Calculated properties

Co1 Mo2 Ru1 Ta4 (space group R-3m, #166), neutral Mo-on-Ta antisite defect (next to 3 Co, 4 Mo and 1 Ru), 32-atom supercell
functional: hybrid DFT (HSE06)
DOS within ~0.4 eV of E_F: 0.273 states/eV per atom
spin polarization around the Fermi energy: 28.06 %
total spin magnetic moment of the cell: 6.055 μB
largest atomic spin magnetic moment: 1.870 μB

Cl5 Ni1 Rb2 (space group I4mm, #107), (100) face, 14.1 Å thick
functional: DFT-PBEsol
valence band maximum below the vacuum level: 6.23 eV

Ta2RuCN2 (space group Pm)
functional: PET-OMAD-S (machine-learned potential)
volume: 11.2 Å^3/atom

Fe1 Ti2 V3 (space group R-3m, #166), Nb atom occupying a Ti lattice site, x_Nb = 12.5%
functional: OFR2
DOS within ~0.4 eV of E_F: 0.949 states/eV per atom

N2 Ru1 (space group Pnnm, #58), Cu atom occupying a Ru lattice site, substituted fraction x = 1/8
functional: hybrid DFT (HSE06)
DOS within ~0.4 eV of E_F: 0.202 states/eV per atom

Ge1 Mn2 (space group P63/mmc, #194)
functional: DFT (r2SCAN)
DOS within ~0.4 eV of E_F: 0.540 states/eV per atom
spin polarization around the Fermi energy: -23.66 %
largest atomic spin magnetic moment: 3.465 μB

Co4 Ga3 V1, (100) film, parent-cubic {110} orientation, thickness of about 8 Å, with replacement of the outermost cobalt by iridium
functional: DFT (r2SCAN)
work function: 4.75 eV

La1 N1 Ni1 Si1 (space group P4/nmm, #129), neutral missing Ni atom, pure-element reservoirs, 32-atom supercell
functional: vdW-DF2
remark: doubtful: it includes the strain energy of another functional's geometry
ΔE_f: 1.55 eV

Al2 As4 Ga3 P1 (space group Cm, #8), Te atom occupying an As lattice site (next to 1 Al and 3 Ga), substituted fraction x = 1/12
functional: hybrid DFT (HSE06)
calculated largest energy gap near the Fermi level: 1.884 eV
calculated energy separation between the highest filled and lowest empty states: 0.000 eV

LaPt4CuGa2 (space group R-3m), (11-20) surface, 6.4 Å film
functional: rev-vdW-DF2
DOS within ~0.2 eV of E_F: 0.537 states/eV per atom

Bi1 Pt2 Y2 (space group P4/mbm, #127), Lu atom occupying an Y lattice site, substituted fraction x = 1/12
functional: hybrid DFT (HSE06)
remark: doubtful
DOS within ~0.4 eV of E_F: 0.316 states/eV per atom

LaPdAuIn (space group R3m)
functional: SOGGA
DOS within ~0.4 eV of E_F: 0.570 states/eV per atom

HfCrAs (space group P31m), Mo substituting for Cr, 1 in 9
functional: DFT (r2SCAN)
remark: doubtful: it includes the strain energy of another functional's geometry
substitution energy E_sub: -0.42 eV

K2TlSbCl6 (space group R3), neutral Cl vacancy (site 1 of 2), 30-atom cell, from the pure elements
functional: BLYP
ΔE_f: 2.66 eV

Ag3 Mg4 Sn1 (space group R-3m, #166), (11-20) face, 9.5 Å thick
functional: hybrid DFT (HSE06)
work function: 4.02 eV

Al1 Fe2 (space group I41/amd, #141), (110) face, 5.0 Å thick
functional: HISS
remark: doubtful: it includes the strain energy of another functional's geometry
surface energy γ: 1.80 J m⁻²

Cu1 La2 Mg4 Pt1 (space group Amm2, #38)
functional: hybrid DFT (HSE06)
remark: doubtful: it includes the strain energy of another functional's geometry
formation energy: -0.49 eV/atom

RuSn2 (space group I4/mcm), Mg substituting for Sn, 1 in 16
functional: DFT (r2SCAN)
substitution energy E_sub: -0.03 eV

Hf1 In2 Pd1 (space group P4/mmm, #123), Ga atom occupying an In lattice site, substituted fraction x = 1/16
functional: DFT-PBEsol
substitution energy E_sub: -0.16 eV

Cd3Hg2Te5 (space group Imm2)
functional: DFT-PBEsol
B_0: 41 GPa

Cd3 Sb3 Tl2 (space group P-1, #2)
functional: DFT (LDA)
calculated energy separation between the highest filled and lowest empty states: 0.000 eV

Ca3 O1 Si1 (space group Imma, #74), K atom occupying a Ca lattice site (11-fold site), substituted fraction x = 1/18
functional: DFT (r2SCAN)
substitution energy E_sub: 2.07 eV

La2 Mg4 Pd1 Pt1 (space group Amm2, #38), (010) face, 4.3 Å thick
functional: DFT (r2SCAN)
surface energy γ: 0.88 J m⁻²

Al1 Mn2 Ti1 (space group Fm-3m, #225), neutral Ti-on-Al antisite defect, pure-element reservoirs, 32-atom supercell
functional: N12
remark: doubtful: it includes the strain energy of another functional's geometry
ΔE_f: 0.46 eV